DFT results

When an O atom (bonded to 2 Ga and 1 Zn; 3.53 Å from the defect) at an O vacancy (charge +2; the missing O was bonded to 3 Ga; nearest metals Ga at 1.8 Å, Ga at 1.9 Å, Ga at 2.6 Å, Ga at 3.2 Å and Ga at 3.3 Å) in amorphous Ga-Zn-O with Ga:Zn = 5:1 is calculated with HSE06 on r2SCAN geometries (remark: such values missed their lab check; a learned potential made the glass; includes a lasting rearrangement of the glass), the quadrupole coupling C_Q of ¹⁷O is 6.27 MHz.

We ran rev-vdW-DF2 on NH₃ on the (111) surface of iridium precovered with 9.7 oxygen atoms per nm² (1.03 nm² cell) (remark: the layer rearranges into a higher form than its reference, and a lower one may exist; the search may have missed a lower arrangement of the layer) and found that its shortest bond from adsorbate N to surface Ir is 2.15 Å and its N-H bond length within the adsorbate is 1.03 Å.

When the elementary step SiH₂Cl₂* → SiHCl₂* + H* on the Si termination of CoSi₂(111) at 9.0 nm⁻² Cl precoverage (1.12 nm² cell) is calculated with rev-vdW-DF2 (remark: not checked against measurements; the surface itself rearranges; may include a further rebuilding of the surface), the reaction energy (each species adsorbed separately) is 0.78 eV.

We ran r2SCAN ΔSCF on r2SCAN+rVV10 geometries on a surface Ti atom (bonded to 8 Si, and to S of the adsorbate; level with the adsorbate-free surface's top heavy atom) beside reacted SO2 (split into 2 × O (on Si and Ti) and S (on Si and Ti)) on clean C54-TiSi₂(001) slab (coverage 0.64 per nm²) (remark: its lab check passed, but had no case like this; the thin slab distorts; the surface is metastable, as it has a lower form; its calibration, in a metal, may not carry over; other products may be lower) and found that its core-level Ti 2p3/2 binding energy (from the Fermi level, calibrated to one measured line) is 453.97 eV.